Computed values

compound, symmetry, functional, directionally averaged coefficient of linear thermal expansion at 300 K from HSE06 within the full quasiharmonic approximation [ppm/°C]
rhombohedral CoAlO3, R3c, fully quasi-harmonic phonons in HSE06 (with r2SCAN's k-mesh correction), 4.9
cubic Mg4V6N12Te, I-43m, fully quasi-harmonic phonons in HSE06 (with r2SCAN's k-mesh correction), 3.3